Computed values

We ran r²SCAN+D4 on Sb<sub>9</sub>Te [P-3m1, #164] and found that its density is 6.54 g/cm³ and its states at Fermi level is 0.211 per eV per atom.